Calculated properties

formula	space group	system	functional	result
Zn6S2Se3Te	No. 115	neutral Te on the Se site (site 1 of 2), periodic cell with 24 atoms	HSE06	calculated width of the largest electronic gap close to EF 2.097 eV; calculated energy separation between the highest filled and lowest empty states 2.097 eV
Po6Bi2As4Se3	No. 12	-	rev-vdW-DF2	ΔEf -0.07 eV/atom
MgSn2	C2/m	(110) surface, 6.1 Å film	PBEsol	workfunction 3.86 eV
B5N4As	No. 44	-	LDA	average DOS within approximately ±0.4 eV of the Fermi level 0.032 states/eV per atom
CsH4MnO2F4	C2/c	neutral H vacancy (site 2 of 2), 24-atom cell, from the pure elements	PBEsol	E_form 1.37 eV
Pt	No. 139	substitutional Rh atom, site fraction 1/32	PBEsol	average DOS within approximately ±0.4 eV of the Fermi level 1.063 states/eV per atom
Cu2ZnSiS3Se	No. 8	-	HSE06	calculated minimum direct band gap 2.255 eV; orientationally averaged effective hole mass (harmonic average) 0.559 m0
Sr2Rh5Ge4	No. 69	neutral Ge vacancy, periodic cell with 33 atoms	r2SCAN+SOC	average DOS within approximately ±0.4 eV of the Fermi level 0.367 states/eV per atom